crystal, symmetry, system, method, remark, result
hexagonal Ca2NCl, P63/mmc, -, LDA, -, calculated minimum direct energy gap 2.502 eV
D022 TaAl3, I4/mmm, "lead on the tantalum site (Pb_Ta), 1 out of 9", r²SCAN, -, "near-Fermi-level density of states (DOS, window half-width ≈ 0.4 eV) 0.265 states/eV per atom"
FeBi2F8, C2/m, -, BEEF-vdW, -, net spin moment 0.4 μ_B/atom
tetragonal barium zirconium iron oxide (Ba2ZrFeO6), I4/mmm, -, HSE06, -, "near-Fermi-level density of states (DOS, window half-width ≈ 0.4 eV) 0.134 states/eV per atom; spin polarization near the Fermi level 99.75 %; largest on-site spin moment 3.759 Bohr magnetons"
tetragonal ruthenium oxide (RuO2), P42/mnm, -, HSE06, -, "near-Fermi-level density of states (DOS, window half-width ≈ 0.4 eV) 0.225 states/eV per atom"
trigonal In5GaP4Sb2, P3m1, "neutral indium-site vacancy (V_In) (site 3 of 5), 36-atom host supercell", vdW-DF, doubtful, total magnetization of the cell 0.332 Bohr magnetons; largest on-site spin moment 0.053 Bohr magnetons
A15 V3Au, -, "antimony on the gold site (Sb_Au), with 12.5% antimony", r²SCAN, -, lattice parameter a 4.848 Å; mean dopant-site bond length (CN = 12) 2.714 Å; ΔV_atom/V_atom 0.519 %
hexagonal Au-Ga-Sn compound Au2Ga2Sn(0001) surface, P63/mmc, thickness t = 12.8 Å, PBEsol, -, E_vac − EF 4.2 eV